Computed values

Calculations on LiLuTe₂ (P6₃mc, #186) with r²SCAN+rVV10 yield a magnetization M of 0.00 μB per atom.

Calculations on PdBi (P6/mmm, #191) with PBE yield a magnetization M of 0.00 μB per atom.

With r²SCAN+rVV10, we obtain for Tl₂SrSnS₄ (P2₁2₁2, #18) a magnetization M of 0.00 μB per atom.

Calculations on Li₆CdSe₄ (P4̄2m, #111) with HSEsol yield a magnetization M of 0.00 μB per atom.

Calculations on La₂CuInSe₅ (Cmc2₁, #36) with r²SCAN+rVV10 yield a magnetization M of 0.00 μB per atom.

With r²SCAN+U, we obtain for Ca₂Mo₃O₈ (P6₃mc, #186) a magnetization M of 0.00 μB per atom.

Calculations on LiCo2O4 (I41/amd) with HSE06 yield a magnetization M of 0.14 μB per atom.

With r2SCAN, we obtain for BaGaSnH (P3m1, #156) a magnetization M of 0.00 μB per atom.

With PBE, we obtain for LuRh (Pm-3m) a magnetization M of 0.00 μB per atom.

With r2SCAN, we obtain for CaYbS₂ (P4/mmm, #123) a magnetization M of 0.00 μB per atom.

With r2SCAN, we obtain for KNaRe₂O₈ (I4̄, #82) a magnetization M of 0.00 μB per atom.

With PBE, we obtain for CsCl-type SmRh (remark: 4f moments left out) a magnetization M of 0.00 μB per atom.

With HSE06+D3, we obtain for CuPt3O6 (Cmmm) a magnetization M of 0.10 μB per atom.

With HSE06, we obtain for Sc₂Se₂S (Pmmm, #47) a magnetization M of 0.00 μB per atom.

With PBE, we obtain for Be₂C (Fm3̄m, #225) a magnetization M of 0.00 μB per atom.

Calculations on GeO₂ (C2/m, #12) with HSE06 yield a magnetization M of 0.00 μB per atom.

With r2SCAN, we obtain for Li₂CaN₂ (I4/mmm, #139) a magnetization M of 0.00 μB per atom.

Calculations on LiVCl3 (P63/mmc) with r²SCAN+U+rVV10 yield a magnetization M of 0.00 μB per atom.

With r²SCAN+U, we obtain for Na₄Cr₃F₁₂ (P4₂/n, #86) (remark: the magnetic order is undecided) a magnetization M of 0.53 μB per atom.

Calculations on TiCrB4 (Pmma) with r2SCAN (remark: the magnetic order is undecided) yield a magnetization M of 0.32 μB per atom.

Calculations on ZnCo₂InSe₄ (P4̄2m, #111) with r2SCAN yield a magnetization M of 0.00 μB per atom.

With r²SCAN+U, we obtain for FeGe₃O₈ (Cmmm, #65) a magnetization M of 0.33 μB per atom.

With r²SCAN+D4, we obtain for tarbuttite (Zn₂(PO₄)(OH)) a magnetization M of 0.00 μB per atom.

Calculations on La₂ScAlO₆ (R3̄, #148) with r2SCAN yield a magnetization M of 0.00 μB per atom.

With r²SCAN+U, we obtain for KNiFeF₆ (P4₂/mmc, #131) a magnetization M of 0.00 μB per atom.

Calculations on CrVO4-type TlPO₄ with r²SCAN+rVV10 yield a magnetization M of 0.00 μB per atom.

Calculations on NaSr₂MnH₆ (Fm3̄m, #225) with r2SCAN yield a magnetization M of 0.00 μB per atom.

Calculations on PbSn3O8 (P21/c) with r²SCAN+rVV10 yield a magnetization M of 0.00 μB per atom.

Calculations on LaTiGe₃ (P6₃/mmc, #194) with r2SCAN yield a magnetization M of 0.00 μB per atom.

Calculations on Na₂CaCu₃O₆ (C2/m, #12) with r2SCAN yield a magnetization M of 0.08 μB per atom.

With r2SCAN, we obtain for Rb₂Hg₃F₉ (P3̄m1, #164) a magnetization M of 0.00 μB per atom.

Calculations on Ba₃SrLu₂Bi₂O₁₂ (P4̄m2, #115) with r2SCAN yield a magnetization M of 0.00 μB per atom.